Simulation summary

At the DFT-r2SCAN level, amorphous HfO2 with an Y3Ru metal gate (remark: a learned potential made the glass) shows an electrode work function (WF) after interface cleavage of 2.93 eV.
At the DFT-r2SCAN level, amorphous Al2O3 with a Co3Rh metal gate (remark: a learned potential made the glass) shows an electrode work function (WF) after interface cleavage of 4.42 eV and an unrelaxed work of adhesion of 1.60 J m⁻².